We ran SG4 on an InNb$_4$B$_2$P(11-20) slab in P-6m2 (8.2 Å film) and found that its N(E) within ~0.2 eV of E$_F$ is 0.504 states/eV per atom.
When a beta-Bi$_2$Rh(010) slab (12.8 Å film) is calculated with HSE06, the electron work function is 4.2 eV.